Calculated properties

| formula | space group | case | method | WF [eV] |
|---|---|---|---|---|
| (110)-oriented W5Cr surface | C2/m, #12 | 8.9 Å film | DFT (LDA) | 4.27 |